formula  symmetry  functional  result
CuIn<sub>2</sub>AsTe<sub>2</sub>  #119  r²SCAN+rVV10  density-of-states mass of the electrons 0.03 mₑ; density-of-states mass of the holes 1.07 mₑ; electrons' least distance to the next band, among the states near their edge 1.35 eV; electron mass in the lightest direction 0.03 mₑ; electron mass in the heaviest direction 0.04 mₑ; distance from the electrons' edge to the other spin's 0.00 eV
gahnite (ZnAl<sub>2</sub>O<sub>4</sub>)  -  r2SCAN meta-GGA  density-of-states mass of the electrons 0.37 mₑ; density-of-states mass of the holes 7.86 mₑ; electrons' least distance to the next band, among the states near their edge 3.29 eV; electron mass in the lightest direction 0.38 mₑ; electron mass in the heaviest direction 0.38 mₑ; distance from the electrons' edge to the other spin's 0.00 eV
Ga<sub>3</sub>SiCN<sub>3</sub>  #31  r2SCAN meta-GGA  density-of-states mass of the electrons 0.27 mₑ; density-of-states mass of the holes 1.81 mₑ; electrons' least distance to the next band, among the states near their edge 1.59 eV; electron mass in the lightest direction 0.27 mₑ; electron mass in the heaviest direction 0.30 mₑ; distance from the electrons' edge to the other spin's 0.00 eV
LiNbO3-type ZnSnO<sub>3</sub>  #161  r²SCAN+rVV10  density-of-states mass of the electrons 0.23 mₑ; density-of-states mass of the holes 7.21 mₑ; electrons' least distance to the next band, among the states near their edge 4.38 eV; electron mass in the lightest direction 0.23 mₑ; electron mass in the heaviest direction 0.23 mₑ; distance from the electrons' edge to the other spin's 0.00 eV
Al<sub>10</sub>Ge<sub>2</sub>O<sub>19</sub>  #36  r2SCAN meta-GGA  density-of-states mass of the electrons 0.74 mₑ; density-of-states mass of the holes 8.40 mₑ; electrons' least distance to the next band, among the states near their edge 1.12 eV; electron mass in the lightest direction 0.54 mₑ; electron mass in the heaviest direction 2.09 mₑ; distance from the electrons' edge to the other spin's 0.00 eV
Sc<sub>2</sub>(CN<sub>2</sub>)<sub>3</sub>  #167  r2SCAN meta-GGA  density-of-states mass of the electrons 8.70 mₑ; density-of-states mass of the holes 13.72 mₑ; electrons' least distance to the next band, among the states near their edge 0.00 eV; electron mass in the lightest direction 1.00 mₑ; electron mass in the heaviest direction 4.94 mₑ; distance from the electrons' edge to the other spin's 0.00 eV
wurtzite-stannite Cu<sub>2</sub>CdGeS<sub>4</sub>  #31  r²SCAN+rVV10  density-of-states mass of the electrons 0.16 mₑ; density-of-states mass of the holes 1.20 mₑ; electrons' least distance to the next band, among the states near their edge 0.60 eV; electron mass in the lightest direction 0.15 mₑ; electron mass in the heaviest direction 0.18 mₑ; distance from the electrons' edge to the other spin's 0.00 eV
GaSiO<sub>3</sub>  #15  r²SCAN+rVV10  density-of-states mass of the electrons 3.39 mₑ; density-of-states mass of the holes 5.36 mₑ; electrons' least distance to the next band, among the states near their edge 0.68 eV; electron mass in the lightest direction 1.41 mₑ; electron mass in the heaviest direction 5.75 mₑ; distance from the electrons' edge to the other spin's 0.00 eV
Sr<sub>3</sub>SiO<sub>5</sub>  #140  r2SCAN meta-GGA  density-of-states mass of the electrons 0.46 mₑ; density-of-states mass of the holes 8.95 mₑ; electrons' least distance to the next band, among the states near their edge 0.75 eV; electron mass in the lightest direction 0.44 mₑ; electron mass in the heaviest direction 0.48 mₑ; distance from the electrons' edge to the other spin's 0.00 eV
RaTiO<sub>3</sub>  #160  r²SCAN+rVV10  density-of-states mass of the electrons 5.73 mₑ; density-of-states mass of the holes 8.61 mₑ; electrons' least distance to the next band, among the states near their edge 0.00 eV; electron mass in the lightest direction 1.95 mₑ; electron mass in the heaviest direction 2.69 mₑ; distance from the electrons' edge to the other spin's 0.00 eV
stannite Ag<sub>2</sub>ZnSnS<sub>4</sub>  -  r²SCAN+rVV10  density-of-states mass of the electrons 0.15 mₑ; density-of-states mass of the holes 1.78 mₑ; electrons' least distance to the next band, among the states near their edge 2.09 eV; electron mass in the lightest direction 0.14 mₑ; electron mass in the heaviest direction 0.22 mₑ; distance from the electrons' edge to the other spin's 0.00 eV
TiNF  Pmmn  r2SCAN meta-GGA  density-of-states mass of the electrons 2.31 mₑ; density-of-states mass of the holes 1.45 mₑ; electrons' least distance to the next band, among the states near their edge 0.66 eV; electron mass in the lightest direction 0.49 mₑ; distance from the electrons' edge to the other spin's 0.00 eV; electrons' distance to the next band at their edge 0.78 eV
Ag<sub>3</sub>Sc(PO<sub>4</sub>)<sub>2</sub>  #12  r²SCAN+rVV10  density-of-states mass of the electrons 0.59 mₑ; density-of-states mass of the holes 9.75 mₑ; electrons' least distance to the next band, among the states near their edge 2.17 eV; electron mass in the lightest direction 0.49 mₑ; electron mass in the heaviest direction 0.78 mₑ; distance from the electrons' edge to the other spin's 0.00 eV
Dy<sub>3</sub>SbO<sub>3</sub>  #12  r²SCAN+rVV10  density-of-states mass of the electrons 7.22 mₑ; density-of-states mass of the holes 1.42 mₑ; electrons' least distance to the next band, among the states near their edge 0.26 eV; electron mass in the lightest direction 1.52 mₑ; electron mass in the heaviest direction 9.34 mₑ; distance from the electrons' edge to the other spin's 0.00 eV
CuTaO<sub>3</sub>  #167  r2SCAN meta-GGA  density-of-states mass of the electrons 1.94 mₑ; density-of-states mass of the holes 11.50 mₑ; electrons' least distance to the next band, among the states near their edge 0.94 eV; electron mass in the lightest direction 0.46 mₑ; electron mass in the heaviest direction 0.78 mₑ; distance from the electrons' edge to the other spin's 0.00 eV
CIPS (CuInP2S6)  Cc  r2SCAN meta-GGA  density-of-states mass of the electrons 0.40 mₑ; density-of-states mass of the holes 3.82 mₑ; electrons' least distance to the next band, among the states near their edge 0.19 eV; electron mass in the lightest direction 0.27 mₑ; electron mass in the heaviest direction 0.99 mₑ; distance from the electrons' edge to the other spin's 0.00 eV
MgGa<sub>2</sub>SiN<sub>4</sub>  #31  r2SCAN meta-GGA  density-of-states mass of the electrons 0.27 mₑ; density-of-states mass of the holes 1.25 mₑ; electrons' least distance to the next band, among the states near their edge 1.98 eV; electron mass in the lightest direction 0.26 mₑ; electron mass in the heaviest direction 0.29 mₑ; distance from the electrons' edge to the other spin's 0.00 eV
LiGeSbSe<sub>3</sub>  #14  r²SCAN+rVV10, without spin-orbit coupling, at 300 K  density-of-states mass of the electrons 0.53 mₑ; density-of-states mass of the holes 0.65 mₑ
K2AsP2  Fddd  r2SCAN meta-GGA  density-of-states mass of the electrons 2.46 mₑ; density-of-states mass of the holes 3.61 mₑ; mean hole mass in r2SCAN 2.67 mₑ; electrons' least distance to the next band, among the states near their edge 0.00 eV; electron mass in the lightest direction 0.52 mₑ; electron mass in the heaviest direction 6.10 mₑ
chalcopyrite AgAlTe<sub>2</sub>  -  r²SCAN+rVV10, without spin-orbit coupling, at 300 K  density-of-states mass of the electrons 0.14 mₑ; density-of-states mass of the holes 0.60 mₑ
Ba<sub>2</sub>MgZr<sub>3</sub>O<sub>9</sub>  #123  r²SCAN+rVV10  density-of-states mass of the electrons 0.95 mₑ; density-of-states mass of the holes 7.74 mₑ; electrons' least distance to the next band, among the states near their edge 0.52 eV; electron mass in the lightest direction 0.73 mₑ; electron mass in the heaviest direction 2.67 mₑ; distance from the electrons' edge to the other spin's 0.00 eV
Na<sub>2</sub>MgSiO<sub>4</sub>  #7  a calculation of effective masses (r²SCAN on HSE06's structure, without spin-orbit coupling)  density-of-states mass of the electrons 0.46 mₑ; density-of-states mass of the holes 7.08 mₑ; mean hole mass 7.05 mₑ; electrons' least distance to the next band, among the states near their edge 2.84 eV; electron mass in the lightest direction 0.46 mₑ; electron mass in the heaviest direction 0.47 mₑ
rocksaline MgMoN<sub>2</sub>  -  r2SCAN meta-GGA  density-of-states mass of the electrons 3.57 mₑ; density-of-states mass of the holes 0.49 mₑ; electrons' least distance to the next band, among the states near their edge 0.00 eV; electron mass in the lightest direction 0.43 mₑ; distance from the electrons' edge to the other spin's 0.00 eV; electrons' distance to the next band at their edge 0.00 eV
Cu2MgSnSe4  I-4  r²SCAN+rVV10, without spin-orbit coupling, at 300 K  density-of-states mass of the electrons 0.07 mₑ; density-of-states mass of the holes 1.66 mₑ